Simulation summary

Sn₂PbS₃ (No. 164), In(Pb) defect, substituted fraction x = 1/4 by PBEsol (remark: doubtful) → substitution energy 0.38 eV
Pt2Cu (Pnma), (100) surface, 7.6 Å film by HISS+SOC → density of states within about 0.2 eV of the Fermi level 0.537 states/eV per atom
V₅S₈ (pentavanadium octasulfide) (No. 12), Ta(V) defect (site 2 of 3), substituted fraction x = 1/10 by r2SCAN+D3(BJ) (remark: doubtful: the cells may be in different spin or electronic states, so their differences needn't come from the stated change) → net spin moment of the cell 17.99 μB
baddeleyite-type titania by HSE06 → calculated widest gap near the Fermi level 3.931 eV, calculated gap between filled and empty levels 3.931 eV; vs measured: TiO2 (phase not stated): band gap = 3.2 eV (bulk)